Calculated properties

thermal ALD of Ir on Ir(100) using sequential pulses of CpIr(C2H4)2, O$_{2}$ and H$_{2}$, doses: 10 Pa for 2 s then 100 Pa for 10 s then 100 Pa for 10 s, with 5 s purges / a mean-field microkinetic model on optB88-vdW//rev-vdW-DF2 (worse than guessing on published processes) (remark: this model missed its lab check; the model has no sink for the precursor's carbon, so any that stays limits growth) / ALD window start temperature (temperature scan 50 to 400 °C): 50 °C
Mo thermal ALD on Mo(111) with a MoCp2H2–O$_{2}$–H$_{2}$ pulsing sequence, doses: 10 Pa for 2 s then 100 Pa for 10 s then 100 Pa for 10 s, with 5 s purges / a mean-field microkinetic model on RPBE//rev-vdW-DF2 (worse than guessing on published processes) (remark: this model missed its lab check; the precursor already loosens a ligand as it lands; the model has no sink for the precursor's carbon, so any that stays limits growth; saturation is unsure, as dense layers rebuild the surface; near this end, the outcome rests on a by-product's vapour pressure, which is very unsure; near this end, the cycles swing, perhaps falsely, and their mean is taken) / ALD window start temperature (temperature scan 50 to 400 °C): 325 °C